| Formula | Symmetry | Theory | Result |
|---|---|---|---|
| TaFeRuGa | F$\bar{4}$3m | DFT (r2SCAN) | first moment of the normalized phonon density of states 197 cm-1; equivalent Debye temperature for the first phonon frequency moment 379 K; width of the widest forbidden frequency range between phonon bands 0 cm-1; zero-point energy correction 36.7 meV per atom; isochoric specific heat capacity (298 K) 0.226 J/(g K) |
| YSc$_5$N$_6$ | C2/m | DFT (r2SCAN) | Y-projected ⟨ω$_{ph}$⟩ 217 cm-1; Sc-projected ⟨ω$_{ph}$⟩ 271 cm-1; N-projected ⟨ω$_{ph}$⟩ 459 cm-1 |
| Mg$_2$CdZn$_2$S$_5$ | I$\bar{4}$m2 | DFT (r2SCAN) | Mg-projected ⟨ω$_{ph}$⟩ 266 cm-1; Cd-projected ⟨ω$_{ph}$⟩ 100 cm-1; Zn-projected ⟨ω$_{ph}$⟩ 144 cm-1; S-projected ⟨ω$_{ph}$⟩ 253 cm-1 |
| Rb2Pt(IO3)6 | R-3 | DFT (r2SCAN) | Rb-projected ⟨ω$_{ph}$⟩ 85 cm-1; Pt-projected ⟨ω$_{ph}$⟩ 194 cm-1; I-projected ⟨ω$_{ph}$⟩ 189 cm-1; O-projected ⟨ω$_{ph}$⟩ 413 cm-1 |
| MgNiGe | Pnma | DFT (r2SCAN) | Mg-projected ⟨ω$_{ph}$⟩ 220 cm-1; Ni-projected ⟨ω$_{ph}$⟩ 166 cm-1; Ge-projected ⟨ω$_{ph}$⟩ 174 cm-1 |
| Ca3NiTiO6 | R-3c | r2SCAN+U | Ca-projected ⟨ω$_{ph}$⟩ 220 cm-1; Ni-projected ⟨ω$_{ph}$⟩ 169 cm-1; Ti-projected ⟨ω$_{ph}$⟩ 323 cm-1; O-projected ⟨ω$_{ph}$⟩ 388 cm-1 |
| DyFeO$_3$ orthoferrite | - | r2SCAN+U | Dy-projected ⟨ω$_{ph}$⟩ 131 cm-1; Fe-projected ⟨ω$_{ph}$⟩ 261 cm-1; O-projected ⟨ω$_{ph}$⟩ 419 cm-1 |
| CdSnAsP | R3m | r2SCAN+rVV10 | Cd-projected ⟨ω$_{ph}$⟩ 99 cm-1; Sn-projected ⟨ω$_{ph}$⟩ 127 cm-1; As-projected ⟨ω$_{ph}$⟩ 157 cm-1; P-projected ⟨ω$_{ph}$⟩ 286 cm-1 |
| LaZrF$_7$ | P2$_1$ | DFT (r2SCAN) | La-projected ⟨ω$_{ph}$⟩ 146 cm-1; Zr-projected ⟨ω$_{ph}$⟩ 246 cm-1; F-projected ⟨ω$_{ph}$⟩ 256 cm-1 |
| tetragonal PdS | - | DFT (r2SCAN) | Pd-projected ⟨ω$_{ph}$⟩ 153 cm-1; S-projected ⟨ω$_{ph}$⟩ 315 cm-1 |
| Mn(H$_2$PO$_4$)$_2$·2H$_2$O | P2$_1$/c | r2SCAN+U+rVV10 | Mn-projected ⟨ω$_{ph}$⟩ 182 cm-1; H-projected ⟨ω$_{ph}$⟩ 1642 cm-1; P-projected ⟨ω$_{ph}$⟩ 632 cm-1; O-projected ⟨ω$_{ph}$⟩ 486 cm-1 |
| CsK2AuO2 | Pnma | DFT (r2SCAN) | Cs-projected ⟨ω$_{ph}$⟩ 64 cm-1; K-projected ⟨ω$_{ph}$⟩ 128 cm-1; Au-projected ⟨ω$_{ph}$⟩ 87 cm-1; O-projected ⟨ω$_{ph}$⟩ 316 cm-1 |
| calcite-type GaBO$_3$ | - | DFT (r2SCAN) | Ga-projected ⟨ω$_{ph}$⟩ 229 cm-1; B-projected ⟨ω$_{ph}$⟩ 912 cm-1; O-projected ⟨ω$_{ph}$⟩ 556 cm-1 |
| Ti(IO$_3$)$_4$ | P$\bar{1}$ | r2SCAN+rVV10 | Ti-projected ⟨ω$_{ph}$⟩ 296 cm-1; I-projected ⟨ω$_{ph}$⟩ 192 cm-1; O-projected ⟨ω$_{ph}$⟩ 412 cm-1 |
| Zr$_2$TaC$_2$ | C2/c | DFT (r2SCAN) | Zr-projected ⟨ω$_{ph}$⟩ 196 cm-1; Ta-projected ⟨ω$_{ph}$⟩ 156 cm-1; C-projected ⟨ω$_{ph}$⟩ 564 cm-1 |
| NaAlSi3O8 | P-1 | DFT (r2SCAN) | Na-projected ⟨ω$_{ph}$⟩ 152 cm-1; Al-projected ⟨ω$_{ph}$⟩ 490 cm-1; Si-projected ⟨ω$_{ph}$⟩ 607 cm-1; O-projected ⟨ω$_{ph}$⟩ 527 cm-1 |